First-principles data

PdCuSn4 (P4/mmm, no. 123), uniaxially strained by +0.75% along [001] by r²SCAN => density of states within about 0.2 eV of the Fermi level 0.318 states/eV per atom, energy relative to the unstrained cell 0.222 meV/atom, uniaxial stress, positive in tension 0.474 GPa
LuRh2Ni (P4/mmm, no. 123), in the unit cell of LuPt2Ni by PBEsol => density of states within about 0.2 eV of the Fermi level 1.323 states/eV per atom, mean Fermi velocity 2.898 10⁵ m/s, largest spin moment on one atom 0.000 μB
IrRh6Zn (P4/mmm, no. 123) by r2SCAN+SOC (remark: doubtful: the average over energy may be far from the value at the Fermi level itself, and can even change the other way) => density of states within about 0.2 eV of the Fermi level 0.927 states/eV per atom
MnCo (P4/mmm, no. 123) by HSE06 (remark: not the ground state; doubtful) => density of states within about 0.2 eV of the Fermi level 0.522 states/eV per atom, spin polarisation near the Fermi level -12.33 %, largest spin moment on one atom 2.925 μB